At the r2SCAN+rVV10 level, the reaction Mo(cht)(CO)3 → Mo(cht)(CO)2* + CO (Mo(cht)(CO)3 = tricarbonyl(cycloheptatriene)molybdenum) on amorphous TiO₂ with 4.1 OH/nm² (1.46 nm² cell) (remark: one patch of a glass that a learned potential made) shows a Mo–O separation at the saddle point for the bond that forms of 2.42 angstrom, a Mo–C separation at the saddle point for the bond that breaks of 2.75 angstrom and a minimum possible magnitude of the transition state's imaginary frequency of 131 cm⁻¹.

At the DD-PBE0 level, O interstitial in 3:1:1 (In:Ga:Zn) amorphous In-Ga-Zn oxide (at a site where it rests at charge 0 as a peroxide ion, with O bonded to Ga at 1.89 Å, In at 2.23 Å, and O bonded to Zn at 2.03 Å, In at 2.24 Å) (remark: a learned potential made the glass; not checked against measurements, and a related check on crystals missed; one site in one model) shows a trap depth Ec − Et (0/-2) of 0.79 eV and a trap level Et − Ev (0/-2) of 2.29 eV.

At the HSE06 on r2SCAN geometries level, an O atom (bonded to 1 In, 2 Ga and 1 Zn at 2.00 to 2.13 Å) in amorphous indium gallium zinc oxide with an atomic ratio of In:Ga:Zn = 4:2:3 (defect-free, quenched sample 4) (remark: such values missed their lab check; a learned potential made the glass) shows a ¹⁷O quadrupole coupling constant (C_Q) of 1.16 MHz.

According to r2SCAN+rVV10, Sc single atom + V_Se(top) in free-standing 1H-MoSe₂ monolayer (where it lands from below) (remark: this method missed its lab check) has a h above the central plane of the sheet of -2.94 angstrom.

At the HISS level, N on O's site in amorphous InGaZnO4 of low density (4.75 g/cm³) (at an O site originally bonded to Ga at 1.82 Å, In at 2.07 Å, In at 2.17 Å, Fermi level at the conduction band minimum, against ½N2 and ½O2) (remark: a learned potential made the glass; not checked against measurements, and a related check on crystals missed; one site in one model) shows a defect formation energy, q = +1 of 7.11 eV and a defect formation energy, q = -1 of 4.20 eV.

At the HSE06 (relaxed in HSE06) level, nitrogen substituting for oxygen in amorphous indium gallium zinc oxide (In:Ga:Zn = 1:4:1) (mean over sites) (remark: a learned potential made the glass; not checked against measurements, and a related check on crystals missed) shows an effective two-electron correlation energy (U_eff) of 0.00 eV.

At the ωB97X-D3(BJ) level, gaseous ZrCl3(NEtMe)⁻ (doublet, anion of: trichloro(ethylmethylamido)zirconium) shows a Hirshfeld spin on the ethylmethylamide ligand of 0.07.

According to CCSD(T)//ωB97X-D3(BJ), the gas-phase dissociative ionization e⁻ + GeH2MeCl → GeH2Cl⁺ + CH3 + 2 e⁻ (remark: not checked against measurements) has a thermochemical threshold at 0 K of 11.38 eV.

According to ωB97M-V with measured sublimation enthalpies and rev-vdW-DF2's formation energy of the solid, the reaction Ir(C2H4)2Cp(g) + AlCl3(g) + 2 H2(g) → IrAl(s) + CpH(g) + 2 C2H4(g) + 3 HCl(g) (remark: this method missed its lab check) has a heat of reaction at 298 K (ΔH) of 1.38 eV.

According to r2SCAN meta-GGA, an O atom (bonded to 2 In, 1 Ga and 1 Zn; 3.20 Å from the defect) at interstitial H (charge +1; as a hydroxyl; nearest metals Ga at 2.4 Å, Zn at 2.5 Å, Ga at 3.1 Å, In at 3.2 Å and Zn at 3.7 Å) in amorphous indium gallium zinc oxide with an atomic ratio of In:Ga:Zn = 3:2:1 (remark: such values missed their lab check; a learned potential made the glass) has a ¹⁷O quadrupole coupling constant (C_Q) of 4.08 MHz and a quadrupolar asymmetry parameter ηQ of 0.76.

At the B2GP-PLYP-D3(BJ)//ωB97X-D3(BJ) level, the gas-phase dissociative electron attachment e⁻ + Hacac → CH3CCHC(O)CH3 + OH⁻ (parent molecule: acetylacetone (enol)) (remark: not checked against measurements) shows a thermochemical threshold at 0 K of 3.37 eV.

According to harmonic transition-state theory on RPBE//rev-vdW-DF2, Al(C₂H₅)F₂(a) → AlF₂(a) + C₂H₅(a), CoAl(110), Al/Co termination (remark: an earlier saddle may be higher; no saddle was found on the path) has a log10 of the rate constant of the forward reaction in s⁻¹ at 200 °C of 7.9, a log10 of the rate constant of the forward reaction in s⁻¹ at 300 °C of 8.8, a log10 of the rate constant of the forward reaction in s⁻¹ at 400 °C of 9.4, a base-10 logarithm of the per-site reverse rate constant in s⁻¹ at 300 °C and unit coverages of 8.2 and a log10 of the reaction probability per gas-surface collision at 300 °C of -1.6.

According to r2SCAN+rVV10//rev-vdW-DF2, the surface reaction C5H5* + O* → cyclo[CCHCHCHCH]* + OH* over Mo(111) (remark: not checked against measurements) has a reaction energy for separately adsorbed reactants and products of 0.50 eV.

At the HSE06 on r2SCAN geometries level, an O atom (bonded to 1 In and 3 Zn; 3.54 Å from the defect) at an O vacancy holding one H (charge +1; as H on metal; the missing O was bonded to 4 Zn; nearest metals Zn at 2.0 Å, Zn at 2.1 Å, Zn at 2.2 Å, Zn at 2.6 Å and Zn at 3.6 Å) in indium zinc oxide (amorphous, 1 In per 5 Zn) (remark: such values missed their lab check; a learned potential made the glass; includes a lasting rearrangement of the glass) shows a ¹⁷O quadrupole coupling constant (C_Q) of 3.71 MHz.

According to unimolecular rate theory on r2SCAN-D4//PBE0-D3(BJ), gaseous BCl3 (10 Pa in 100 Pa of N2) (remark: the same calculation in ωB97M-V missed its lab check on main-group rates) has a log10 of an upper bound on the total one-step unimolecular decomposition rate in s⁻¹ at 100 °C of -53.2, a log10 of an upper bound on the total one-step unimolecular decomposition rate in s⁻¹ at 200 °C of -39.2, a log10 of an upper bound on the total one-step unimolecular decomposition rate in s⁻¹ at 300 °C of -30.2 and a log10 of an upper bound on the total one-step unimolecular decomposition rate in s⁻¹ at 400 °C of -23.9.

At the CCSD(T)//ωB97X-D3(BJ) level, the polar dissociation of an isolated GaF₃(C₂H₄) molecule to GaF₃⁻ and C₂H₄⁺ by electron impact (remark: not checked against measurements) shows a thermochemical threshold at 0 K of 9.38 eV.

According to r2SCAN meta-GGA, an O atom (bonded to 4 In at 2.09 to 2.45 Å) in amorphous In-Ga-Zn oxide (In:Ga:Zn = 10:1:1) (defect-free, quenched sample 2) (remark: such values missed their lab check; a learned potential made the glass) has a ¹⁷O quadrupole coupling constant (C_Q) of -1.40 MHz and a quadrupolar asymmetry parameter ηQ of 0.72.

According to transition-state theory on optB88-vdW//r2SCAN+rVV10, the reaction C4H10N* → C4H9N + H* at a full inhibitor layer of butylamine (bound by BuNH2 → C4H10N* + ½ H2; 6.1 per nm²) on pristine Cu(111) (1.48 nm² cell) (remark: r2SCAN+rVV10 missed its lab check on layers' densities and losses) has an Arrhenius activation energy of the forward reaction at 250 °C of 1.03 eV, a log10(kf/s⁻¹) at 250 °C of 3.5, a decadic logarithm of the reverse reaction rate constant, k in s⁻¹, at 250 °C of 7.8, a kB T² d ln k_des/dT for the gaseous product at 250 °C of 0.88 eV and a decadic logarithm of the rate constant for release of the gaseous product from the surface in s⁻¹ at 250 °C of 9.7.

According to transition-state theory on PBE0-D3(BJ) on r2SCAN+rVV10 geometries, one HCl molecule in organosilicate glass (SiCOH) with CH3/Si = 1/3 (Si₃₀C₁₀O₅₅H₃₀ model) (remark: not checked against measurements; the glass is a bond-switching model; uncertain by an order of magnitude or more; a real film may be far more permeable; in some cells one of the path's saddles is unconfirmed, so the barrier may be too low, or the top is approximate, as no saddle converged, or what the saddle joins is unconfirmed, or a lower path may be missing) has a 5-cell median of log₁₀ permeability at 200 °C in the dilute limit, with permeability in mol·m/(m²·s·Pa) of -20.4 and a 5-cell median of log₁₀ permeability at 400 °C in the dilute limit, with permeability in mol·m/(m²·s·Pa) of -18.8.

According to r2SCAN+rVV10, wurtzite Al₀.₆₇Sc₀.₃₃N doped with 16.7% La on the cation sites ((0001) film at +2% biaxial strain, one quasi-random Al24Sc16La8N48 cell) has a (Z*11 + Z*22)/2 of N, mean, with axis 3 along c of -3.01 e and an average Born effective charge of N, ∥ c of -3.16 e.

According to r2SCAN+rVV10, yttrium-doped tetragonal HfO₂ (space group P42/nmc) with Y on 6.25% of its cation sites and compensating vacancies on 1.56% of its O sites (clamped to the polar phase's (111) plane at +1% biaxial strain, in its own lowest orientation, one quasi-random Hf30Y2O63 cell) (remark: not checked against measurements; the tetragonal cell is distorted, and is tetragonal only on average) has a calculated energy band gap (counting any defect levels) of 4.9 eV.

At the DD-RSH-CAM level, an aluminum interstitial in t-ZrO₂ shows an Al–O nearest-neighbour bond length for charge +3 of 1.83 angstrom and an Al–O nearest-neighbour bond length for charge +1 of 1.79 angstrom.

According to RPA@PBEsol//r2SCAN+rVV10, EtOH adsorbed on bare α-Al2O3(0001) (coverage 0.73 per nm², intact) has a binding energy to the surface (negative if bound) of -1.58 eV.

According to transition-state theory on RPBE//r2SCAN+rVV10, the etch step (*Ge)2(*GeH)SiH + HF(g) → (*Ge)2SiHF + *GeH2 (HF breaking the Si-Ge dimer bond) on Si0.5Ge0.5(100)-(2×1), with one H on each dimer atom (at a site where one Si atom starts bonded to H at 1.49, Ge at 2.38, Ge at 2.39, Ge at 2.44 Å, 1.22 nm² cell) (remark: r2SCAN+rVV10 missed its lab check on barriers; one random arrangement of the alloy) has a log10 of the reaction rate per free site (s⁻¹) from the gas at 1 Torr and 25 °C of -20.5, a log10 of the reaction rate per free site (s⁻¹) from the gas at 1 Torr and 250 °C of -10.2 and a log10 of the reaction rate per free site (s⁻¹) from the gas at 1 Torr and 600 °C of -4.7.